Simulation summary

At the DFT (LDA) level, In3AlZn2Si2N8 (#5) (remark: doubtful: it includes the strain energy of another functional's geometry) shows a formation energy referenced to the I-42m phases of ZnAl2SiN4 and ZnIn2SiN4 of 12.97 meV per atom.